Simulation summary

| compound | system | method | remark | initial-state Ga 1s core-level binding energy shift relative to the Ga average in the defect-free film [eV] | Ga 1s BE shift (initial state only, same atom, defective minus pristine) [eV] |
|---|---|---|---|---|---|
| non-crystalline InGaZnO4 | Ga atom (bonded to 4 O; 3.22 Å from the defect) at interstitial H (charge -1; as H on metal; nearest metals Ga at 1.7 Å, Zn at 1.7 Å, Zn at 2.8 Å, Ga at 3.1 Å and Zn at 3.2 Å) | r²SCAN | not checked against measurements; a learned potential made the glass; usually not the lowest form at this charge; without the cell's charged background, about 0.2 eV higher per unit of positive charge; with the core hole its sign may differ | -0.18 | -0.01 |